Computed values

homogeneous gas-phase protolytic reaction between Ta(CH₃O)₂(OH)₃ and H₂O producing Ta(CH₃O)(OH)₄ and CH₃OH by ωB97M-V//ωB97X-D3(BJ) => Eckart transmission coefficient for the highest-energy transition state at 100 °C 1, Eckart transmission coefficient for the highest-energy transition state at 200 °C 1, Eckart transmission coefficient for the highest-energy transition state at 300 °C 1, Eckart transmission coefficient for the highest-energy transition state at 400 °C 1
amorphous phase of In-Ga-Zn-O with 2:1:3 cation stoichiometry, In atom (bonded to 5 O; 2.33 Å from the defect) at an O vacancy (charge +2; the missing O was bonded to 2 In and 1 Zn; nearest metals Zn at 2.3 Å, In at 2.3 Å, In at 2.8 Å, In at 3.1 Å and In at 3.2 Å) by LAK on r²SCAN geometries (remark: such values missed their lab check, which had only other elements; a learned potential made the glass; the sign means little, as η is near 1) => ¹¹⁵In NMR quadrupolar coupling parameter C_Q -193 MHz